Relaxed structures from a DFT study of interstitial O near the interface of amorphous SiO2 on amorphous InGaZnO4 (model 2)

They can include metastable forms and reference structures, such as a clean host or a free molecule. Learned potentials proposed many of the starting structures, and made any amorphous part.

A periodic cell (Ga20In20O151Si35Zn20), relaxed in r2SCAN:
246
Lattice="11 0 0 0 11 0 0 0 26.7144" pbc="T T T"
O 3.47 9.068 0.139
In 10.958 9.116 0.12
O 7.118 1.827 0.176
Zn 9.051 1.333 0.295
In 8.427 6.001 0.411
Zn 10.758 3.658 0.691
O 6.849 9.689 0.669
Zn 5.982 0.474 0.819
O 7.207 4.175 0.894
O 6.616 7.085 0.859
O 9.729 10.653 0.998
Ga 2.592 10.567 1.094
Zn 2.615 7.57 1.224
O 9.608 7.883 1.315
O 4.34 0.096 1.683
Zn 2.442 2.599 1.727
O 3.89 6.251 1.713
O 1.43 9.248 1.81
O 9.636 2.528 1.929
O 1.099 4.115 2.054
O 1.711 0.893 2.175
O 9.198 5.411 2.288
In 8.341 9.349 2.273
Zn 10.626 0.753 2.454
Zn 10.629 6.783 2.549
In 7.894 3.442 2.713
In 5.656 6.622 2.651
O 3.58 3.372 3.004
O 1.456 6.917 2.964
In 2.767 5.261 3.202
O 6.617 1.986 3.428
Ga 4.634 10.309 3.36
O 7.44 7.656 3.473
Ga 1.692 8.663 3.634
O 8.966 10.858 3.559
In 0 3.61 3.746
O 6.749 5.092 3.731
O 3.592 8.802 3.66
O 6.431 10.181 3.694
Zn 4.841 2.423 4.049
Ga 8.458 6.027 3.97
Zn 1.972 0.871 4.271
O 0.203 1.656 4.255
O 4.408 6.254 4.443
O 3.921 0.624 4.453
Ga 7.387 0.664 4.486
O 9.148 4.106 4.504
O 10.003 6.853 4.568
O 0.968 10.055 4.626
Zn 10.133 0.135 5.147
O 1.514 4.654 5.08
Zn 6.89 8.68 5.117
Ga 5.707 5.147 5.389
Ga 3.731 7.731 5.462
O 1.822 7.801 5.548
O 4.566 3.64 5.644
O 8.672 1.356 5.687
O 5.052 9.008 5.96
Ga 2.746 3.623 6.121
O 6.669 6.726 6.14
O 8.292 9.58 6.111
O 6.21 0.94 6.224
In 0.259 6.336 6.156
O 2.377 1.793 6.26
O 7.038 4.22 6.447
In 4.326 0.062 6.479
In 9.056 3.252 6.477
Ga 1.105 9.48 6.46
O 10.995 10.962 6.935
O 4.005 6.663 7.03
O 9.562 5.304 7.193
O 2.712 9.889 7.245
Zn 7.892 0.384 7.308
Zn 6.156 2.668 7.268
Ga 7.741 5.783 7.349
Ga 0.91 1.471 7.405
O 10.881 8.315 7.44
O 10.915 3.009 7.458
Zn 5.592 7.745 7.492
Ga 9.058 8.829 7.566
O 2.789 4.104 7.89
O 8.039 2.261 8.158
O 1.085 6.095 8.19
Ga 2.985 5.941 8.349
O 8.204 7.408 8.372
O 4.446 0.615 8.557
Zn 0.056 4.485 8.721
Zn 3.354 2.49 8.836
O 8.39 10.114 8.787
O 5.405 3.052 9.002
O 1.691 1.399 9.075
O 7.188 5.245 9.09
O 5.426 8.729 9.052
In 3.556 9.714 9.149
Ga 0.67 7.811 9.221
O 2.588 7.75 9.533
Ga 8.601 2.69 9.834
O 4.159 5.73 9.804
Ga 8.73 6.16 9.816
Ga 5.651 4.63 9.919
O 0.505 9.567 10.012
Zn 9.839 10.566 10.022
O 9.964 1.497 10.169
O 9.485 4.371 10.173
O 10.347 7.05 10.238
In 7.061 8.931 10.269
In 5.269 1.324 10.416
Ga 0.703 1.977 10.486
O 3.673 2.616 10.825
O 1.037 3.808 10.785
O 3.501 10.59 11.035
O 7.347 2.14 11.111
Ga 3.694 7.072 11.104
O 7.888 7.109 11.175
O 6.097 10.6 11.288
O 8.735 9.723 11.518
Ga 2.735 3.905 11.623
In 1.577 10.105 11.708
O 5.88 4.717 11.755
O 5.297 7.838 11.848
Zn 10.574 4.662 11.904
O 0.917 1.089 12.068
O 2.962 5.676 12.207
In 9.658 7.93 12.242
O 2.704 8.256 12.255
In 7.622 0.378 12.424
Zn 6.902 3.368 12.678
In 4.402 9.621 12.719
In 6.681 6.395 12.75
O 10.77 6.281 12.857
Zn 1.461 7.03 13.134
O 0.306 9.05 13.262
O 2.586 3.399 13.395
O 6.138 1.81 13.466
O 8.071 4.722 13.513
O 10.341 3.455 13.587
O 8.988 0.697 13.824
O 8.153 7.555 13.819
O 2.447 10.48 13.766
In 0.946 2.083 13.853
In 3.459 5.062 14.222
O 5.583 10.44 14.172
O 5.273 6.199 14.391
Si 1.144 9.839 14.444
Si 9.167 4.077 14.551
Si 5.584 0.955 14.738
O 0.174 0.049 14.963
O 2.164 6.485 15.045
Si 9.537 10.948 15.111
O 4.142 1.498 15.263
Si 8.158 8.082 15.343
O 8.978 9.46 15.311
O 8.287 2.982 15.367
O 4.019 8.22 15.595
O 1.607 2.431 15.707
Si 5.289 7.217 15.687
O 1.43 8.9 15.719
O 9.826 4.976 15.756
O 6.593 8.127 15.791
O 6.603 1.088 16.005
Si 2.51 7.748 16.015
Si 3.127 2.39 16.129
O 3.821 3.97 16.112
Si 7.987 1.807 16.425
O 9.202 0.752 16.46
O 8.851 7.21 16.496
O 5.07 6.199 16.933
Si 9.351 5.8 17.074
Si 4.606 4.72 17.378
O 2.514 7.497 17.596
O 3.105 1.976 17.681
O 5.862 3.821 17.754
O 7.966 2.377 17.928
O 8.161 5.035 17.865
O 10.48 6.127 18.189
O 0.68 0.816 18.434
Si 7.339 3.764 18.42
O 3.587 4.817 18.602
Si 1.966 1.789 18.807
Si 2.531 7.922 19.155
O 1.345 3.197 19.303
O 9.788 9.819 19.295
O 2.943 9.461 19.413
Si 10.803 0.076 19.594
Si 10.805 6.56 19.723
O 1.081 7.542 19.735
O 2.837 1.077 19.98
O 7.258 3.699 20.017
O 3.605 7.047 19.968
Si 3.758 5.456 20.089
O 9.909 1.152 20.438
O 9.656 7.456 20.457
Si 2.514 10.586 20.512
O 0.091 5.184 20.554
O 5.238 5.239 20.614
Si 9.251 9.016 20.644
O 0.918 10.481 20.62
Si 1.226 4.024 20.69
O 2.637 4.762 21.012
O 7.664 9.078 21.025
Si 6.465 4.416 21.222
O 7.491 5.507 21.824
Si 9.404 0.591 21.885
O 0.95 2.942 21.854
O 9.808 9.971 21.895
O 7.785 0.548 22.024
O 3.148 10.414 21.96
O 5.875 3.342 22.249
Si 7.21 10.03 22.292
O 5.619 9.949 22.356
O 10.068 1.512 23.028
Si 4.339 10.686 23
O 4.717 1.226 23.226
Si 0.443 2.351 23.259
Si 8.111 5.829 23.259
O 8.716 7.321 23.341
Si 5.252 2.704 23.59
O 9.367 4.894 23.597
O 7.773 9.647 23.776
O 1.43 1.373 24.102
O 3.92 3.494 24.145
O 6.824 5.438 24.235
O 0.365 3.583 24.289
O 0.718 6.122 24.299
Si 8.785 8.55 24.408
O 3.884 10.045 24.407
Si 10.62 4.962 24.599
O 6.364 2.724 24.744
O 3.037 7.509 24.712
O 10.196 9.054 24.914
Si 1.913 6.508 25.339
Si 3.914 8.734 25.344
O 5.477 8.296 25.429
O 7.205 4.959 25.558
Si 1.291 1.419 25.733
Si 3.506 3.734 25.692
O 8.015 7.898 25.73
O 2.656 5.11 25.817
O 10.116 5.026 26.155
O 10.883 1.978 26.314
O 2.501 2.503 26.295
Si 6.501 3.392 26.286
O 1.575 10.928 26.279
Si 6.639 8.318 26.525
O 4.853 3.61 26.6
O 1.218 7.255 26.594

A periodic cell (Ga20In20O151Si35Zn20), relaxed in r2SCAN:
246
Lattice="11 0 0 0 11 0 0 0 26.7144" pbc="T T T"
O 3.47 9.068 0.139
In 10.958 9.117 0.12
O 7.118 1.827 0.176
Zn 9.051 1.333 0.294
In 8.427 6.001 0.41
Zn 10.759 3.658 0.691
O 6.849 9.689 0.668
Zn 5.981 0.474 0.817
O 7.205 4.176 0.894
O 6.616 7.086 0.859
O 9.729 10.653 0.998
Ga 2.592 10.567 1.094
Zn 2.615 7.57 1.224
O 9.608 7.884 1.315
O 4.34 0.096 1.683
Zn 2.442 2.599 1.727
O 3.89 6.251 1.713
O 1.431 9.248 1.81
O 9.636 2.529 1.929
O 1.099 4.115 2.054
O 1.711 0.893 2.175
O 9.198 5.411 2.287
In 8.341 9.349 2.272
Zn 10.626 0.753 2.454
Zn 10.63 6.783 2.548
In 7.894 3.441 2.713
In 5.656 6.622 2.651
O 3.579 3.371 3.005
O 1.456 6.917 2.964
In 2.767 5.261 3.202
O 6.617 1.986 3.428
Ga 4.634 10.309 3.36
O 7.44 7.656 3.473
Ga 1.692 8.663 3.634
O 8.966 10.858 3.559
In 0 3.61 3.745
O 6.749 5.092 3.731
O 3.593 8.802 3.66
O 6.431 10.181 3.695
Zn 4.841 2.423 4.049
Ga 8.459 6.027 3.97
Zn 1.972 0.871 4.27
O 0.203 1.656 4.254
O 4.408 6.254 4.442
O 3.921 0.624 4.453
Ga 7.387 0.664 4.486
O 9.148 4.106 4.504
O 10.004 6.853 4.568
O 0.968 10.055 4.626
Zn 10.133 0.135 5.147
O 1.514 4.654 5.08
Zn 6.891 8.68 5.117
Ga 5.707 5.147 5.389
Ga 3.731 7.731 5.462
O 1.823 7.801 5.548
O 4.566 3.64 5.644
O 8.672 1.356 5.688
O 5.053 9.008 5.96
Ga 2.746 3.623 6.121
O 6.669 6.726 6.14
O 8.292 9.58 6.112
O 6.21 0.94 6.224
In 0.259 6.336 6.156
O 2.377 1.794 6.26
O 7.038 4.22 6.447
In 4.326 0.061 6.479
In 9.056 3.252 6.478
Ga 1.105 9.48 6.46
O 10.995 10.962 6.935
O 4.005 6.663 7.03
O 9.562 5.304 7.193
O 2.712 9.889 7.245
Zn 7.892 0.384 7.309
Zn 6.156 2.668 7.268
Ga 7.741 5.784 7.348
Ga 0.91 1.471 7.405
O 10.881 8.315 7.44
O 10.915 3.01 7.458
Zn 5.592 7.745 7.492
Ga 9.059 8.829 7.567
O 2.788 4.104 7.89
O 8.039 2.261 8.158
O 1.084 6.095 8.19
Ga 2.985 5.941 8.349
O 8.204 7.408 8.372
O 4.446 0.615 8.556
Zn 0.056 4.485 8.722
Zn 3.354 2.49 8.836
O 8.389 10.114 8.787
O 5.405 3.053 9.001
O 1.691 1.399 9.075
O 7.188 5.246 9.089
O 5.425 8.729 9.051
In 3.556 9.715 9.149
Ga 0.67 7.811 9.221
O 2.587 7.75 9.533
Ga 8.6 2.689 9.834
O 4.159 5.73 9.804
Ga 8.729 6.159 9.816
Ga 5.651 4.63 9.919
O 0.503 9.567 10.013
Zn 9.838 10.566 10.025
O 9.965 1.497 10.167
O 9.485 4.371 10.173
O 10.346 7.05 10.238
In 7.061 8.931 10.269
In 5.27 1.325 10.416
Ga 0.703 1.977 10.486
O 3.674 2.616 10.825
O 1.037 3.808 10.785
O 3.499 10.589 11.035
O 7.347 2.138 11.111
Ga 3.694 7.072 11.104
O 7.888 7.108 11.175
O 6.095 10.599 11.287
O 8.733 9.723 11.519
Ga 2.735 3.905 11.623
In 1.575 10.105 11.708
O 5.881 4.717 11.754
O 5.297 7.838 11.848
Zn 10.574 4.661 11.904
O 0.916 1.089 12.068
O 2.962 5.675 12.207
In 9.657 7.93 12.243
O 2.703 8.255 12.255
In 7.616 0.375 12.428
Zn 6.903 3.368 12.677
In 4.4 9.621 12.719
In 6.681 6.395 12.75
O 10.769 6.281 12.857
Zn 1.461 7.029 13.135
O 0.305 9.051 13.262
O 2.585 3.398 13.395
O 6.137 1.814 13.467
O 8.072 4.722 13.513
O 10.34 3.455 13.586
O 8.986 0.696 13.824
O 8.153 7.555 13.819
O 2.447 10.48 13.766
In 0.946 2.083 13.853
In 3.459 5.061 14.222
O 5.587 10.443 14.167
O 5.273 6.199 14.391
Si 1.143 9.839 14.444
Si 9.167 4.077 14.551
Si 5.584 0.956 14.738
O 0.173 0.049 14.962
O 2.164 6.484 15.045
Si 9.536 10.948 15.111
O 4.141 1.496 15.263
Si 8.158 8.082 15.344
O 8.978 9.46 15.313
O 8.287 2.983 15.367
O 4.019 8.22 15.594
O 1.607 2.43 15.707
Si 5.289 7.216 15.687
O 1.43 8.9 15.718
O 9.826 4.976 15.756
O 6.593 8.127 15.791
O 6.602 1.089 16.005
Si 2.51 7.748 16.015
Si 3.126 2.389 16.129
O 3.821 3.969 16.112
Si 7.987 1.807 16.425
O 9.202 0.753 16.46
O 8.852 7.21 16.496
O 5.069 6.198 16.933
Si 9.351 5.8 17.074
Si 4.605 4.719 17.378
O 2.515 7.497 17.596
O 3.105 1.976 17.682
O 5.862 3.821 17.754
O 7.967 2.378 17.928
O 8.16 5.036 17.865
O 10.48 6.127 18.189
O 0.68 0.816 18.434
Si 7.339 3.764 18.42
O 3.586 4.816 18.602
Si 1.966 1.789 18.807
Si 2.531 7.922 19.155
O 1.345 3.197 19.303
O 9.788 9.819 19.294
O 2.943 9.46 19.414
Si 10.802 0.076 19.594
Si 10.805 6.56 19.723
O 1.08 7.543 19.734
O 2.837 1.077 19.98
O 7.258 3.699 20.017
O 3.604 7.047 19.968
Si 3.758 5.456 20.089
O 9.909 1.151 20.438
O 9.656 7.455 20.457
Si 2.514 10.586 20.512
O 0.091 5.184 20.554
O 5.238 5.24 20.614
Si 9.251 9.015 20.643
O 0.918 10.481 20.62
Si 1.226 4.024 20.69
O 2.637 4.761 21.012
O 7.664 9.077 21.025
Si 6.465 4.416 21.222
O 7.49 5.508 21.824
Si 9.404 0.591 21.884
O 0.95 2.941 21.853
O 9.807 9.97 21.895
O 7.784 0.547 22.024
O 3.147 10.414 21.961
O 5.875 3.343 22.249
Si 7.21 10.03 22.291
O 5.619 9.948 22.356
O 10.067 1.512 23.028
Si 4.339 10.686 23
O 4.718 1.226 23.226
Si 0.443 2.35 23.259
Si 8.111 5.83 23.259
O 8.716 7.321 23.341
Si 5.252 2.704 23.59
O 9.367 4.894 23.596
O 7.773 9.647 23.776
O 1.429 1.373 24.102
O 3.919 3.493 24.145
O 6.824 5.439 24.235
O 0.364 3.582 24.288
O 0.718 6.122 24.298
Si 8.785 8.55 24.408
O 3.885 10.045 24.407
Si 10.62 4.962 24.599
O 6.364 2.725 24.745
O 3.037 7.509 24.712
O 10.196 9.054 24.913
Si 1.913 6.508 25.339
Si 3.914 8.733 25.344
O 5.477 8.295 25.429
O 7.204 4.96 25.559
Si 1.291 1.419 25.733
Si 3.506 3.734 25.691
O 8.016 7.899 25.729
O 2.656 5.11 25.817
O 10.116 5.026 26.154
O 10.883 1.978 26.314
O 2.5 2.503 26.294
Si 6.5 3.392 26.286
O 1.574 10.928 26.279
Si 6.639 8.319 26.524
O 4.852 3.61 26.6
O 1.218 7.255 26.593

A periodic cell (Ga20In20O151Si35Zn20), relaxed in r2SCAN:
246
Lattice="11 0 0 0 11 0 0 0 26.7144" pbc="T T T"
O 4.782 3.253 0
In 0.007 9.053 0.086
O 7.013 1.519 0.23
In 8.514 5.969 0.241
O 3.485 9.077 0.167
Zn 9.048 1.189 0.278
Zn 10.729 3.565 0.616
O 7.269 4.032 0.587
O 6.662 6.933 0.722
O 6.85 9.527 0.868
Zn 5.92 0.208 1.001
O 9.754 10.552 1.021
Ga 2.543 10.539 1.127
Zn 2.653 7.573 1.252
O 9.689 7.782 1.277
Zn 2.363 2.563 1.732
O 3.937 6.243 1.698
O 4.245 0.056 1.797
O 9.571 2.446 1.836
O 1.42 9.196 1.833
O 1.033 4.09 2.024
O 1.639 0.862 2.188
O 9.119 5.341 2.181
In 8.468 9.255 2.284
Zn 10.582 0.731 2.474
Zn 10.688 6.619 2.45
In 7.887 3.45 2.6
In 5.707 6.647 2.591
O 3.533 3.332 2.985
O 1.483 6.859 2.962
In 2.814 5.244 3.194
O 6.605 2.009 3.384
O 7.46 7.642 3.445
Ga 4.571 10.271 3.465
O 8.941 10.831 3.555
O 6.744 5.073 3.656
Ga 1.637 8.612 3.658
O 3.539 8.764 3.705
O 6.377 10.195 3.744
In 0.026 3.605 3.771
Ga 8.473 5.987 3.903
Zn 4.818 2.402 4.032
Zn 1.924 0.853 4.294
O 0.158 1.646 4.269
O 9.137 4.087 4.444
O 4.428 6.257 4.417
O 3.87 0.629 4.5
Ga 7.36 0.677 4.453
O 10.038 6.786 4.473
O 0.921 10.029 4.635
O 1.518 4.645 5.075
Zn 6.885 8.684 5.11
Zn 10.085 0.1 5.167
Ga 5.713 5.143 5.342
Ga 3.717 7.715 5.456
O 4.554 3.644 5.609
O 1.795 7.783 5.555
O 8.637 1.353 5.667
O 5.034 9.011 5.958
Ga 2.745 3.622 6.126
In 0.243 6.331 6.137
O 6.659 6.734 6.109
O 8.306 9.572 6.094
O 6.182 0.96 6.229
O 2.347 1.803 6.274
In 9.037 3.253 6.439
O 7.029 4.227 6.413
In 4.31 0.067 6.512
Ga 1.085 9.481 6.474
O 10.976 10.967 6.947
O 3.989 6.663 7.025
O 9.545 5.313 7.141
Zn 7.862 0.394 7.299
Zn 6.143 2.687 7.263
Ga 7.728 5.794 7.324
O 2.692 9.884 7.258
Ga 0.883 1.483 7.416
O 10.886 3.021 7.445
O 10.861 8.315 7.441
Zn 5.577 7.746 7.482
Ga 9.041 8.836 7.572
O 2.79 4.112 7.891
O 8.031 2.275 8.139
O 1.066 6.094 8.184
Ga 2.97 5.951 8.354
O 8.186 7.407 8.358
O 4.422 0.618 8.577
Zn 0.028 4.494 8.708
O 8.365 10.125 8.779
Zn 3.336 2.501 8.851
O 5.392 3.061 8.997
O 5.412 8.734 9.043
O 1.668 1.42 9.083
O 7.179 5.243 9.066
Ga 0.654 7.811 9.221
In 3.538 9.712 9.165
O 2.57 7.745 9.535
Ga 8.592 2.697 9.817
O 4.155 5.744 9.805
Ga 8.706 6.167 9.811
Ga 5.644 4.64 9.914
O 0.491 9.569 10.02
Zn 9.824 10.57 10.013
O 9.953 1.502 10.164
O 9.478 4.38 10.159
O 10.323 7.058 10.23
In 7.032 8.939 10.283
In 5.264 1.339 10.422
Ga 0.687 1.987 10.504
O 3.671 2.632 10.835
O 1.03 3.815 10.802
O 3.485 10.594 11.046
O 7.343 2.15 11.099
Ga 3.687 7.078 11.115
O 7.872 7.114 11.173
O 6.086 10.614 11.293
O 8.723 9.729 11.511
Ga 2.728 3.915 11.64
O 5.894 4.731 11.745
In 1.56 10.113 11.72
Zn 10.568 4.67 11.908
O 5.291 7.856 11.851
O 0.905 1.099 12.084
O 2.966 5.684 12.22
In 9.648 7.939 12.24
O 2.695 8.264 12.259
In 7.62 0.39 12.423
Zn 6.916 3.384 12.672
In 4.386 9.635 12.739
O 10.767 6.295 12.849
In 6.675 6.407 12.761
Zn 1.453 7.048 13.156
O 0.302 9.057 13.28
O 2.578 3.416 13.411
O 6.167 1.824 13.465
O 8.069 4.73 13.533
O 10.335 3.464 13.592
O 8.98 0.687 13.833
O 8.153 7.565 13.821
O 2.443 10.487 13.778
In 0.942 2.095 13.873
In 3.447 5.082 14.245
O 5.578 10.466 14.175
O 5.266 6.218 14.399
Si 1.139 9.851 14.462
Si 9.17 4.088 14.569
Si 5.596 0.982 14.739
O 0.171 0.066 14.972
O 2.155 6.508 15.064
Si 9.532 10.949 15.124
O 4.155 1.554 15.229
O 9.001 9.451 15.327
O 8.306 2.991 15.398
Si 8.159 8.085 15.351
O 4.013 8.243 15.591
O 1.619 2.459 15.72
Si 5.286 7.244 15.691
O 1.426 8.919 15.742
O 9.844 4.992 15.76
O 6.588 8.158 15.779
O 6.601 1.112 16.016
Si 2.511 7.77 16.038
Si 3.144 2.422 16.126
O 3.822 4.01 16.142
O 9.192 0.747 16.475
Si 7.989 1.817 16.455
O 8.817 7.193 16.507
O 5.068 6.238 16.945
Si 9.387 5.81 17.091
Si 4.657 4.742 17.391
O 2.542 7.521 17.619
O 3.154 1.972 17.663
O 5.949 3.863 17.668
O 8.256 5.022 17.939
O 7.98 2.372 17.964
O 10.545 6.183 18.161
O 0.734 0.816 18.423
Si 7.372 3.774 18.448
O 3.729 4.789 18.684
Si 2.014 1.796 18.791
Si 2.576 7.928 19.187
O 1.405 3.212 19.276
O 9.855 9.81 19.282
O 2.993 9.464 19.457
Si 10.851 0.081 19.585
Si 10.849 6.567 19.717
O 1.129 7.548 19.77
O 2.897 1.097 19.958
O 7.196 3.722 20.034
O 3.657 7.047 19.979
Si 3.831 5.463 20.165
O 9.931 1.161 20.391
O 9.689 7.455 20.439
O 0.132 5.173 20.512
Si 2.567 10.622 20.523
Si 9.29 9.015 20.629
O 0.969 10.525 20.634
Si 1.266 4.021 20.674
O 5.273 5.297 20.806
O 2.667 4.765 21.032
O 7.7 9.075 21.003
Si 6.52 4.427 21.324
Si 9.407 0.61 21.834
O 0.992 2.909 21.817
O 9.834 9.997 21.864
O 7.785 0.556 21.953
O 7.614 5.378 21.977
O 3.214 10.524 21.97
O 5.913 3.302 22.31
Si 7.243 10.031 22.266
O 5.652 9.908 22.371
O 10.056 1.539 22.98
Si 4.396 10.662 23.041
Si 0.466 2.315 23.216
O 4.886 1.153 23.407
O 9.617 5.024 23.393
Si 8.204 5.901 23.404
O 8.876 7.397 23.356
Si 5.33 2.68 23.659
O 7.844 9.717 23.748
O 1.401 1.274 24.061
O 3.971 3.408 24.223
O 6.7 6.147 24.24
O 0.457 3.526 24.271
O 0.932 6.05 24.295
Si 8.876 8.638 24.386
O 3.829 9.982 24.386
Si 10.751 4.949 24.503
O 6.473 2.85 24.81
O 3.208 7.4 24.822
O 10.289 9.171 24.883
O 7.768 5.392 25.006
Si 2.049 6.416 25.404
Si 3.966 8.727 25.384
O 5.559 8.466 25.466
Si 1.224 1.315 25.686
Si 3.484 3.579 25.752
O 8.138 8.085 25.769
O 2.752 5.007 25.934
O 10.214 4.971 26.066
O 10.803 1.872 26.236
O 2.404 2.405 26.287
O 1.536 10.85 26.288
Si 6.397 2.982 26.431
Si 6.719 8.284 26.531
O 1.291 7.185 26.611

A periodic cell (Ga20In20O151Si35Zn20, charge +1, net moment 1 μB), relaxed in r2SCAN:
246
Lattice="11 0 0 0 11 0 0 0 26.7144" pbc="T T T"
In 0.022 9.055 0.106
O 7.02 1.546 0.24
O 3.515 9.049 0.156
Zn 9.055 1.181 0.285
In 8.525 5.982 0.308
O 7.325 4.076 0.497
Zn 10.714 3.552 0.648
O 6.688 6.933 0.736
O 6.863 9.545 0.805
Zn 5.94 0.239 1.045
O 9.754 10.538 1.016
Ga 2.563 10.529 1.128
Zn 2.659 7.559 1.254
O 9.678 7.769 1.268
O 3.953 6.235 1.691
O 4.256 0.035 1.798
O 9.543 2.431 1.822
Zn 2.353 2.555 1.755
O 1.437 9.183 1.823
O 1.02 4.077 2.027
O 1.643 0.847 2.179
O 9.135 5.326 2.207
In 8.451 9.263 2.293
Zn 10.584 0.73 2.486
Zn 10.684 6.637 2.49
In 7.893 3.451 2.61
In 5.702 6.655 2.616
O 3.556 3.341 2.956
O 1.494 6.856 2.951
In 2.829 5.243 3.205
O 6.604 2 3.356
O 7.468 7.64 3.439
Ga 4.584 10.259 3.477
O 8.952 10.838 3.549
O 6.749 5.067 3.651
Ga 1.654 8.605 3.665
O 3.554 8.75 3.693
O 6.401 10.196 3.707
In 0.045 3.618 3.81
Ga 8.474 5.975 3.936
Zn 4.817 2.4 4.03
Zn 1.929 0.846 4.308
O 0.165 1.646 4.255
O 4.435 6.255 4.419
O 3.881 0.624 4.497
Ga 7.364 0.687 4.459
O 9.138 4.081 4.451
O 10.045 6.784 4.477
O 0.932 10.025 4.629
O 1.536 4.651 5.072
Zn 6.904 8.687 5.115
Zn 10.086 0.095 5.175
Ga 5.714 5.138 5.353
Ga 3.729 7.716 5.465
O 1.807 7.779 5.549
O 4.553 3.643 5.595
O 8.649 1.364 5.663
O 5.052 9.016 5.938
Ga 2.752 3.621 6.136
O 6.677 6.734 6.092
O 8.334 9.575 6.082
O 6.198 0.959 6.213
In 0.243 6.342 6.164
O 2.349 1.803 6.263
O 7.029 4.226 6.415
In 4.323 0.071 6.517
In 9.049 3.26 6.459
Ga 1.097 9.485 6.476
O 10.992 10.972 6.941
O 4.013 6.662 7.024
O 9.547 5.319 7.126
O 2.712 9.874 7.249
Zn 7.882 0.399 7.304
Zn 6.161 2.681 7.277
Ga 7.735 5.797 7.325
Ga 0.892 1.488 7.42
O 10.909 3.037 7.444
O 10.874 8.316 7.437
Zn 5.599 7.753 7.479
Ga 9.052 8.838 7.574
O 2.801 4.118 7.894
O 8.042 2.276 8.143
O 1.08 6.096 8.191
Ga 2.987 5.962 8.358
O 8.19 7.41 8.35
O 4.434 0.625 8.573
Zn 0.086 4.476 8.753
O 8.378 10.128 8.774
Zn 3.349 2.507 8.857
O 5.402 3.063 9.002
O 5.428 8.753 9.029
O 1.684 1.422 9.081
O 7.191 5.244 9.064
Ga 0.667 7.818 9.23
In 3.548 9.719 9.168
O 2.584 7.75 9.532
Ga 8.603 2.699 9.827
O 4.169 5.752 9.805
Ga 8.717 6.168 9.81
Ga 5.656 4.645 9.917
O 0.504 9.576 10.019
Zn 9.83 10.57 10.021
O 9.968 1.504 10.151
O 9.488 4.382 10.161
O 10.329 7.066 10.227
In 7.033 8.94 10.294
In 5.271 1.343 10.432
Ga 0.701 1.983 10.505
O 3.677 2.636 10.837
O 1.037 3.82 10.782
O 3.493 10.601 11.047
O 7.352 2.15 11.104
Ga 3.699 7.082 11.119
O 7.882 7.116 11.171
O 6.092 10.619 11.298
O 8.728 9.734 11.514
Ga 2.733 3.921 11.638
O 5.901 4.735 11.747
In 1.569 10.116 11.725
O 5.305 7.865 11.843
Zn 10.571 4.671 11.912
O 0.912 1.103 12.087
O 2.974 5.689 12.219
In 9.657 7.943 12.242
O 2.708 8.268 12.263
In 7.623 0.39 12.437
Zn 6.919 3.386 12.674
In 4.397 9.641 12.741
O 10.779 6.298 12.845
In 6.685 6.411 12.761
Zn 1.463 7.052 13.159
O 0.306 9.062 13.282
O 2.577 3.422 13.409
O 6.163 1.832 13.47
O 8.078 4.738 13.524
O 10.34 3.467 13.595
O 8.985 0.722 13.84
O 8.161 7.577 13.821
O 2.446 10.491 13.781
In 0.946 2.099 13.878
In 3.456 5.082 14.243
O 5.605 10.466 14.175
O 5.271 6.225 14.395
Si 1.141 9.856 14.465
Si 9.174 4.098 14.564
Si 5.603 0.981 14.742
O 0.173 0.072 14.977
O 2.169 6.508 15.074
Si 9.533 10.976 15.129
O 4.15 1.521 15.236
Si 8.165 8.105 15.348
O 8.981 9.485 15.324
O 8.298 3.021 15.409
O 4.024 8.246 15.606
O 1.63 2.466 15.725
O 9.85 5.009 15.75
Si 5.294 7.242 15.693
O 1.431 8.921 15.743
O 6.599 8.15 15.792
O 6.601 1.133 16.025
Si 2.519 7.776 16.042
Si 3.155 2.411 16.125
O 3.868 3.984 16.128
O 9.198 0.779 16.482
Si 7.988 1.841 16.462
O 8.856 7.231 16.502
O 5.082 6.224 16.942
Si 9.387 5.83 17.072
Si 4.633 4.746 17.399
O 2.542 7.54 17.628
O 3.155 1.978 17.672
O 5.896 3.882 17.831
O 8.224 5.058 17.898
O 7.966 2.405 17.973
O 10.536 6.169 18.167
O 0.739 0.789 18.417
Si 7.383 3.811 18.469
O 3.606 4.832 18.619
Si 2.007 1.786 18.785
Si 2.567 7.933 19.195
O 1.363 3.187 19.277
O 9.862 9.789 19.284
O 2.986 9.465 19.487
Si 10.854 0.067 19.579
Si 10.843 6.557 19.713
O 1.118 7.539 19.777
O 2.884 1.101 19.969
O 3.64 7.044 19.999
O 7.337 3.803 20.083
Si 3.765 5.451 20.114
O 9.924 1.145 20.383
O 0.098 5.162 20.527
O 9.681 7.434 20.461
Si 2.557 10.629 20.54
Si 9.289 9.002 20.624
Si 1.234 4.003 20.667
O 5.224 5.205 20.691
O 0.958 10.527 20.652
O 2.632 4.751 21.018
O 7.697 9.058 21.001
Si 6.475 4.427 21.29
Si 9.404 0.596 21.824
O 0.969 2.906 21.828
O 7.78 0.551 21.942
O 9.819 9.98 21.871
O 7.395 5.538 22.03
O 3.197 10.541 21.995
Si 7.233 10.031 22.245
O 5.941 3.304 22.305
O 5.644 9.897 22.339
O 10.048 1.515 22.982
Si 4.404 10.656 23.037
Si 0.459 2.287 23.218
Si 8.328 5.949 23.229
O 8.857 7.447 23.308
O 4.92 1.142 23.399
O 9.582 4.986 23.414
Si 5.35 2.667 23.651
O 7.814 9.72 23.748
O 1.405 1.27 24.068
O 3.995 3.397 24.215
O 0.413 3.504 24.274
O 0.889 6.039 24.305
Si 8.868 8.678 24.391
O 3.888 9.968 24.396
Si 10.743 4.923 24.533
O 6.14 5.59 24.62
O 7.471 5.65 24.712
O 6.508 2.856 24.789
O 3.177 7.398 24.783
O 10.282 9.168 24.893
Si 2.04 6.412 25.395
O 5.561 8.327 25.432
Si 3.976 8.692 25.372
Si 1.243 1.309 25.698
Si 3.5 3.575 25.746
O 8.12 8.019 25.72
O 2.748 4.999 25.899
O 10.118 4.96 26.049
O 10.825 1.873 26.251
O 2.428 2.4 26.28
O 1.555 10.837 26.284
Si 6.417 2.995 26.413
Si 6.716 8.271 26.526
O 1.287 7.174 26.605
O 4.808 3.269 26.7
